Calculated properties

With r2SCAN+rVV10 with HSE06 band edges, we obtain for Fm-3m KF(100) on P-3m1 CaCd2As2(0001) a VBO (KF relative to CaCd2As2) of -5.02 eV and a CBO (KF relative to CaCd2As2) of 2.47 eV.
Calculations on Fm-3m Cs2TeCl6(100) on Fm-3m LiCl(100) with r2SCAN+rVV10 with HSE06 band edges yield a VBO (Cs2TeCl6 relative to LiCl) of 1.84 eV and a CBO (Cs2TeCl6 relative to LiCl) of -2.87 eV.
With r2SCAN+rVV10 with HSE06 band edges, we obtain for I4_1/a SrMoO4(112)/Pnma YF3(101) a VBO (SrMoO4 relative to YF3) of 2.15 eV and a CBO (SrMoO4 relative to YF3) of -2.98 eV.
Calculations on F-43m GaAs(110) on Cmc21 ZrGeTe4(010) with r2SCAN+rVV10 with HSE06 band edges yield a VBO (GaAs relative to ZrGeTe4) of 0.0813 eV and a CBO (GaAs relative to ZrGeTe4) of 0.749 eV.